{"formula": "α-cristobalite SiO2(101) with 4.9 single silanols per nm²", "case": "band of the O-H stretch of OH bonded to In (2 modes per cell) at the reacting site before the step In-O-H* + HfCl4 → In-O-HfCl3* + HCl (earlier: InMe3 binds at O-H and loses Me as CH4, then H2O replaces the grafted group's Me with OH, releasing CH4 (twice)), 1.6 nm² cell", "xc": "r2SCAN+rVV10", "mean length of the stretching bonds [Å]": 0.962, "Cartesian force constant between the bond's two atoms (along the bond) [eV/Å²]": 50.2}